Calculated properties

formula	method	remark	result
dissociation of adsorbed Ti(CH<sub>3</sub>) into adsorbed Ti(CH<sub>2</sub>) and an adsorbed H atom on Al-terminated γ-TiAl(110)	optB88-vdW//rev-vdW-DF2	the same calculation in rev-vdW-DF2 missed its lab check; the barrier may be too low, as DFT didn't follow the whole path	intrinsic activation energy of the surface step, from the adsorbed reactant 0.82 eV
dissociative electron attachment to gas-phase MgI(OH) forming OH⁻ and MgI	r2SCAN-D4//ωB97X-D3(BJ)	not checked against measurements	thermochemical threshold at 0 K 2.81 eV